First-principles data

Calculations on Hg substituting for Ga (site 2 of 2) in Ga2Al3BN6 (R3) (1 in 8) with PBEsol+U yield a total spin magnetic moment of the cell of 0.999 μ_B and a largest atomic spin magnetic moment of 0.118 μ_B. Calculations on the point defect Sb_Cd (next to 4 Se) in Cd3Se2Te (P31m) (sublattice concentration 1/18) with PBEsol (remark: doubtful: the moment doesn't fit the electron count, so bands are partly filled on this k-mesh) yield a total spin magnetic moment of the cell of 0.750 μ_B and a largest atomic spin magnetic moment of 0.186 μ_B. Calculations on the neutral point defect Vac_Ga in GaIn2N3 (P31m) (36 atoms per supercell) with PBEsol (remark: doubtful: the moment doesn't fit the electron count, so bands are partly filled on this k-mesh) yield a total spin magnetic moment of the cell of 2.851 μ_B and a largest atomic spin magnetic moment of 0.402 μ_B. Calculations on the point defect In_Ti in ordered SrHf0.5Ti0.5O3 (C2/m) (sublattice concentration 1/4) with WC (remark: doubtful: the moment doesn't fit the electron count, so bands are partly filled on this k-mesh) yield a total spin magnetic moment of the cell of 0.702 μ_B and a largest atomic spin magnetic moment of 0.076 μ_B. With DD-r²SCANH, we obtain for a neutral Bi vacancy (site 3 of 3) in Bi2S3 (P-1) (30-atom cell) (remark: doubtful) a total spin magnetic moment of the cell of 0.000 μ_B and a largest atomic spin magnetic moment of 0.000 μ_B. With TASK, we obtain for the neutral point defect Vac_Cd (next to 2 Se and 2 Te) in ordered Mg0.5Cd0.5Se0.25Te0.75 (Pmm2) (32 atoms per supercell) a total spin magnetic moment of the cell of 0.008 μ_B and a largest atomic spin magnetic moment of 0.000 μ_B. Calculations on the point defect Hg_Al in Al2CoS4 (I41/amd) (sublattice concentration 1/8) with r²SCAN+rVV10 (remark: not the ground state; doubtful: the moment doesn't fit the electron count, so bands are partly filled on this k-mesh) yield a total spin magnetic moment of the cell of 11.44 μ_B and a largest atomic spin magnetic moment of 2.393 μ_B. With PBEsol, we obtain for the neutral point defect Vac_As (4-fold site) in Cd2Mg2KAs3 (R-3m) (32 atoms per supercell) (remark: doubtful: the moment doesn't fit the electron count, so bands are partly filled on this k-mesh) a total spin magnetic moment of the cell of 0.556 μ_B and a largest atomic spin magnetic moment of 0.043 μ_B. Calculations on the point defect F_O in NiC4N2H8O4 (C2/m) (sublattice concentration 1/8) with r²SCAN+rVV10 yield a total spin magnetic moment of the cell of 5 μ_B and a largest atomic spin magnetic moment of 1.676 μ_B. Calculations on the point defect Cs_Ba in Sc2Ba2O5 (Pbam) (sublattice concentration 1/8) with PBEsol (remark: doubtful: the moment doesn't fit the electron count, so bands are partly filled on this k-mesh) yield a total spin magnetic moment of the cell of 0.778 μ_B and a largest atomic spin magnetic moment of 0.155 μ_B. With rev-vdW-DF2, we obtain for the point defect Pd_Cu in Cu2AgPS4 (Pmn21) (25% Pd-doped) (remark: doubtful: the moment doesn't fit the electron count, so bands are partly filled on this k-mesh) a total spin magnetic moment of the cell of 0.760 μ_B and a largest atomic spin magnetic moment of 0.279 μ_B. Calculations on the point defect Ti_Al in ordered Ga0.5Al0.5Sb (I-42d) (sublattice concentration 1/10) with PBEsol yield a total spin magnetic moment of the cell of 1 μ_B and a largest atomic spin magnetic moment of 0.804 μ_B. With SOGGA11, we obtain for the point defect Sb_Te (next to 4 Hg) in ordered Hg0.75Zn0.25Se0.25Te0.75 (R3m) (sublattice concentration 1/12) (remark: doubtful) a total spin magnetic moment of the cell of 0.444 μ_B and a largest atomic spin magnetic moment of 0.052 μ_B. Calculations on a neutral P vacancy in PNO (I212121) (48-atom cell) with r²SCAN+rVV10 yield a total spin magnetic moment of the cell of 1 μ_B and a largest atomic spin magnetic moment of 0.264 μ_B. Calculations on the point defect Ca_Y in YF3 (P-3c1) (sublattice concentration 1/6) with MGGAC yield a total spin magnetic moment of the cell of 1 μ_B and a largest atomic spin magnetic moment of 0.094 μ_B. Calculations on a neutral Ca vacancy in CaP2N4 (Cc) (28-atom cell) with BEEF-vdW (remark: doubtful) yield a total spin magnetic moment of the cell of 0.439 μ_B and a largest atomic spin magnetic moment of 0.152 μ_B.